Calculated properties

compound	case	method	remark	electron-impact ionization rate coefficient (Maxwellian electrons, kT = 2 eV) [m³/s]	electron-impact ionization rate coefficient (Maxwellian electrons, kT = 3 eV) [m³/s]	electron-impact ionization rate coefficient (Maxwellian electrons, kT = 5 eV) [m³/s]	electron-impact ionization rate coefficient (Maxwellian electrons, kT = 10 eV) [m³/s]
gaseous GeF(OH)2	name: fluorodihydroxogermanium	binary-encounter-Bethe (BEB) theory on Hartree-Fock orbitals with an ωB97M-V threshold	not checked against measurements	8.3e-17	7.3e-16	5.7e-15	3.6e-14